Calculated properties

DFT (PBEsol) predicts that the (001) surface of GeSiN2O [P21] (4.8 Å film) has a ⟨dNN⟩ of 1.705 Å, a film thickness measured between the outermost atomic centers of 2.947 Å and a shortest interatomic distance of 1.682 Å.
DFT (PBEsol) predicts that a (010) slab of orthorhombic ordered CuCl0.5Br0.5 [#26] (thickness t = 13.2 Å) has a ⟨dNN⟩ of 2.306 Å, a film thickness measured between the outermost atomic centers of 11.39 Å and a shortest interatomic distance of 2.247 Å.